Calculated properties

Y2IrTe (R3m)
functional: r2SCAN+rVV10
CIE 1976 lightness: 67
a* value: -2
colour coordinate b*: -4
CIELAB chroma C*: 5

La8CuIn2 (C2/m)
functional: r²SCAN
CIE 1976 lightness: 84
a* value: 1
colour coordinate b*: 0.00
CIELAB chroma C*: 1

La4Zn3 (R-3m)
functional: r²SCAN
CIE 1976 lightness: 81
a* value: 0.00
colour coordinate b*: -3
CIELAB chroma C*: 3

Hf2Si (Pnma)
functional: r²SCAN
CIE 1976 lightness: 78
a* value: -2
colour coordinate b*: 2
CIELAB chroma C*: 3

YbCmO4 (R-3m)
functional: r²SCAN
CIE 1976 lightness: 56
a* value: -11
colour coordinate b*: 12
CIELAB chroma C*: 16

LaSn2S4 (Cmcm)
functional: r2SCAN+rVV10
CIE 1976 lightness: 68
a* value: -3
colour coordinate b*: -3
CIELAB chroma C*: 5

Pd2Cu5Si (Pbam)
functional: r²SCAN
CIE 1976 lightness: 82
a* value: 3
colour coordinate b*: 6
CIELAB chroma C*: 7

Sc5Pt6Sn (Immm)
functional: r²SCAN
CIE 1976 lightness: 75
a* value: 4
colour coordinate b*: 19
CIELAB chroma C*: 20

Ti2Ir3Zn (P4/mmm)
functional: r²SCAN
CIE 1976 lightness: 77
a* value: -1
colour coordinate b*: 0.00
CIELAB chroma C*: 1

HfTiMoAl (P4mm)
functional: r²SCAN
CIE 1976 lightness: 79
a* value: -2
colour coordinate b*: 0.00
CIELAB chroma C*: 2

Sc6Ga2ON (Fm-3m)
functional: r²SCAN
CIE 1976 lightness: 76
a* value: 3
colour coordinate b*: -4
CIELAB chroma C*: 5

anticotunnite Mg2Si
functional: r²SCAN
CIE 1976 lightness: 80
a* value: 1
colour coordinate b*: -5
CIELAB chroma C*: 5

SrRh2SnBi (P4/nmm)
functional: r²SCAN
CIE 1976 lightness: 77
a* value: -1
colour coordinate b*: 7
CIELAB chroma C*: 7

Y4Pd12Ga (Im-3m)
functional: r²SCAN
CIE 1976 lightness: 80
a* value: -2
colour coordinate b*: 2
CIELAB chroma C*: 3

SrLa2Pd4Ge4 (Immm)
functional: r²SCAN
CIE 1976 lightness: 71
a* value: 4
colour coordinate b*: 8
CIELAB chroma C*: 8

Mg4RhGa (I4/mcm)
functional: r²SCAN
CIE 1976 lightness: 86
a* value: -2
colour coordinate b*: 11
CIELAB chroma C*: 11

Y2Pt5Ga (I4mm)
functional: r²SCAN
CIE 1976 lightness: 82
a* value: -2
colour coordinate b*: 2
CIELAB chroma C*: 3

SrLa2P (R-3m)
functional: r2SCAN+rVV10
CIE 1976 lightness: 62
a* value: 10
colour coordinate b*: 15
CIELAB chroma C*: 18

CaY3Au2 (Pmc2_1)
functional: r²SCAN
CIE 1976 lightness: 75
a* value: 1
colour coordinate b*: 6
CIELAB chroma C*: 6

La5ScAg4 (P4/mmm)
functional: r²SCAN
CIE 1976 lightness: 78
a* value: -4
colour coordinate b*: 4
CIELAB chroma C*: 6

MgPd12In3 (P4/mmm)
functional: r²SCAN
CIE 1976 lightness: 85
a* value: -2
colour coordinate b*: 4
CIELAB chroma C*: 4

AcScZn2Al2 (P-3m1)
functional: r²SCAN
CIE 1976 lightness: 77
a* value: 1
colour coordinate b*: -1
CIELAB chroma C*: 1

BaMg2Rh (Cmcm)
functional: r²SCAN
CIE 1976 lightness: 80
a* value: 1
colour coordinate b*: 1
CIELAB chroma C*: 2

Sr2MgAg3Al4 (P-4m2)
functional: r²SCAN
CIE 1976 lightness: 86
a* value: -4
colour coordinate b*: 22
CIELAB chroma C*: 22